Calculated properties

Task: estimate the BEEF-vdW result for Hg<sub>3</sub>ZnS<sub>4</sub> (space group R3m, No. 160).
Answer: Voigt–Reuss–Hill shear modulus 15.31 GPa, polycrystalline Young's modulus (Hill) 41.57 GPa, elastic tensor component C<sub>11</sub> 69.93 GPa, elastic tensor component C<sub>12</sub> 35.80 GPa, elastic tensor component C<sub>13</sub> 34.75 GPa and elastic tensor component C<sub>33</sub> 88.47 GPa

Q: What does MACE-MPA-0 (machine-learned potential) give for ScPtGa (space group P63/mmc)?
A: The Voigt–Reuss–Hill shear modulus is 40.73 GPa, the polycrystalline Young's modulus (Hill) is 108.9 GPa, the elastic tensor component C<sub>11</sub> is 214.1 GPa, the elastic tensor component C<sub>12</sub> is 123.0 GPa, the elastic tensor component C<sub>13</sub> is 62.78 GPa and the elastic tensor component C<sub>33</sub> is 131.7 GPa.